DFT results

hexagonal KBaSb (P6$_3$/mmc) | HSE06 | calculated band-gap energy 0.83 eV
BiTeSe4 (P-1), Pb substituting for Bi, 1 in 6 | OFR2 | mean density of states in a window of roughly ±0.4 eV centred on E$_F$ 0.564 states/eV per atom
tetragonal ScNbSi (I4/mmm), (100) slab, 7.7-Å-thick slab | HSE06 | mean density of states in a window of roughly ±0.2 eV centred on E$_F$ 0.812 states/eV per atom
NbNiSn (F-43m) | PBEsol | formation energy -0.21 eV/atom
tetragonal Mg$_2$Zn$_3$S$_4$Se (I-4m2), sulfur-site chlorine (next to 4 Zn), sublattice concentration 1/12 | MACE-MPA-0 (machine-learned potential) | energy of substitution 0.17 eV
trigonal Hf$_6$N$_2$O (P-31m) | rev-vdW-DF2 | mean density of states in a window of roughly ±0.4 eV centred on E$_F$ 0.654 states/eV per atom
monoclinic BaAgF$_6$ (C2/m), (010) slab, 3.8-Å-thick slab | HSE06 | mean density of states in a window of roughly ±0.2 eV centred on E$_F$ 0.296 states/eV per atom
orthorhombic HfTiPt$_3$ (Cmcm) | LDA | mean density of states in a window of roughly ±0.4 eV centred on E$_F$ 0.618 states/eV per atom
Ga2AlAsSe3 (Cm), (010) surface, 9.7 Å film | r²SCAN+D3(BJ)-ATM (remark: doubtful: the cell's symmetry or starting geometry may have kept it from a lower structure) | surface energy per unit area 0.61 J/m^2
hexagonal CePdCd (P-62m), (10-10) slab, 13.1-Å-thick slab | PBEsol (remark: doubtful) | magnetic moment per atom 0.28 μ_B/atom
cadmium silicon phosphide chalcopyrite, (110) slab, 14.0-Å-thick slab | HISS+SOC | IP 6.19 eV
scheelite-type LiBiF$_4$ | LDA | calculated lowest direct bandgap 4.891 eV
VRh3 (Pm-3m), (311) surface, 5.7 Å film | HSE06 | mean density of states in a window of roughly ±0.2 eV centred on E$_F$ 0.678 states/eV per atom
orthorhombic MgCdSSe (Pmc2$_1$), sulfur-site bismuth, sublattice concentration 1/8 | r²SCANh (remark: doubtful) | calculated widest gap in the density of states around E$_F$ 1.113 eV
YbCo2Si2 (Fmmm) | PBEsol | cell volume per atom 14.0 Å³ per atom
SrCu3O4 (Cmmm) | r²SCAN+D4 | magnetic moment per atom 0.12 μ_B/atom
Cu3Nb2O8 (P-1), Ge substituting for Nb, 1 in 4 | r2SCAN (remark: not the ground state) | net magnetic moment of the simulation cell (spin only) 5 μB | highest spin magnetic moment among all atomic sites 0.671 μB
CoCuAl (P21/m) | HSE06 | mean density of states in a window of roughly ±0.2 eV centred on E$_F$ 0.231 states/eV per atom | electron spin polarization in an energy window around E$_F$ -25.91 % | highest spin magnetic moment among all atomic sites 1.900 μB
hexagonal Y$_3$NiAl$_3$Ge$_2$ (P-62m) | PBEsol | calculated band-gap energy 0.00 eV
astatine, substitutional selenium atom in a sheet, sublattice concentration 1/32 | r²SCAN+D4 | net magnetic moment of the simulation cell (spin only) 1 μB | highest spin magnetic moment among all atomic sites 0.339 μB
hexagonal Sc$_2$MnNi$_3$ (P6$_3$/mmc) | r2SCAN | mean density of states in a window of roughly ±0.4 eV centred on E$_F$ 0.653 states/eV per atom | electron spin polarization in an energy window around E$_F$ -17.03 % | highest spin magnetic moment among all atomic sites 3.437 μB
monoclinic Cu$_2$In$_2$Sb (C2/m), (100) slab, 4.3-Å-thick slab | LDA | mean density of states in a window of roughly ±0.2 eV centred on E$_F$ 0.765 states/eV per atom
triclinic V$_2$Ni$_{13}$ (P-1), (100) slab, 8.5-Å-thick slab | HSE06 | electron work function 4.50 eV
cubic Au$_3$In (Pm-3m) | r2SCAN (remark: doubtful) | mean density of states in a window of roughly ±0.4 eV centred on E$_F$ 0.330 states/eV per atom